DFT results

When an O atom (bonded to 3 In and 1 Zn; 3.24 Å from the defect) at interstitial H (charge +1; as a hydroxyl; nearest metals In at 2.5 Å, In at 2.6 Å, In at 2.6 Å, In at 2.8 Å and In at 3.1 Å) in a-In–Ga–Zn–O with cation ratio In:Ga:Zn = 10:1:1 is calculated with r²SCAN (remark: not checked against measurements; a learned potential made the glass; includes a lasting rearrangement of the glass; without the cell's charged background, about 0.2 eV higher per unit of positive charge; with the core hole its sign may differ), the initial-state chemical shift of the O 1s binding energy from its mean in the defect-free film is 0.41 eV and the ΔEB(O 1s, initial state) with respect to the same site in the defect-free cell is -0.02 eV. We ran r2SCAN+rVV10 on an unsupported 4-cation-layer slab model of the rutile (P42/mnm) GeO2 (110) surface (2×1 cell, with 1 × (3 O replaced by 2 N) on each face per 36 Å² cell) (remark: not checked against measurements; the k-mesh can miss a band edge) and found that its average bulk-based EA of the two surfaces is 5.71 eV. When Hf on Ge's site in Ge4SeS3 in P-1 (an ordered alloy, on the 2i site with 3 S neighbours at a mean 2.44 Å) is calculated with r2SCAN+rVV10, the minimum Hf–S interatomic distance in charge state +2 is 2.53 angstrom, the Hf displacement from the ideal lattice site, charge state +2 is 0.39 angstrom, the minimum Hf–S interatomic distance in charge state +1 is 2.54 angstrom, the Hf displacement from the ideal lattice site, charge state +1 is 0.40 angstrom, the minimum Hf–S interatomic distance in charge state 0 is 2.48 angstrom and the Hf displacement from the ideal lattice site, charge state 0 is 0.43 angstrom. We ran GGA-PBEsol on the band of the rock of CH3 bonded to C (mixed with the C-C stretch of CH3 bonded to C; the 3rd highest in wavenumber of 5 such; 4 modes per cell) at the reacting site after the step SiH3(NiPr2) → SiH3* + NiPr2* on clean (0001) surface of ruthenium (1.0 nm² cell) (remark: not checked against measurements; the product may have lower forms) and found that its IIR per cell (E ⊥ surface) is 1.4 km/mol.